Within DFT-LDA, B2NP (P-6m2) is found to have a hole effective mass (harmonic mean over directions) of 0.081 mₑ.

Within HSE, In2AlB3As6 (P-6) is found to have a theoretical E_g of 0.0 eV.

ordered Ge0.125Si0.875C (P3m1) was studied in SevenNet-0 (machine-learned potential), where its volume equals 11 Å3/atom.

ScGe2SbTe5 (P3m1) was studied in DFT-LDA, where its hole effective mass (harmonic mean over directions) equals 0.135 mₑ.

Within PET-MAD-S 1.6 (machine-learned potential), cubic cesium lead tribromide (+1.5% biaxial strain in the (001) plane) is found to have an elastic strain energy of 2.831 meV/atom and a mean in-plane normal stress in the tension-positive convention of 0.705 GPa.

Within r²SCAN, ordered Ag2S0.5Te0.5 (R-3m) is found to have an electronic density of states near the Fermi level (within about 0.2 eV) of 0.082 states/eV per atom.

titania(B) (C2/m) was studied in r²SCAN, where its hole effective mass (harmonic mean over directions) equals 3.715 mₑ. When TiO2 (anatase, I41/amd) is measured, the hole mass is 0.8 m_e.

Within GGA-PBEsol, a two-dimensional structure of GeSb2SeTe3 (+2.4% biaxial strain in its plane) (remark: doubtful) is found to have a work function of 5.2 eV.

Within DFT-LDA, InB5N4P2 (P3m1) (on the lattice of GaB5N4P2) is found to have a theoretical E_g of 0.0 eV.

Within GGA-PBEsol, PdNiAuZn (F-43m) is found to have a volume of 14 Å3/atom.

Cs2PbSnBr6 (P4/mmm) (P4/mmm order with 33% unlike pairs) was studied in GGA-PBEsol, where its volume equals 39 Å3/atom.

Within GFN1-xTB (tight binding), W4S3Se5 (P3m1) (+2% biaxial strain in the (0001) plane, other dimensions held) is found to have a hole effective mass (harmonic mean over directions) of 0.712 mₑ, an elastic strain energy of 9.503 meV/atom and a mean in-plane normal stress in the tension-positive convention of 4.057 GPa.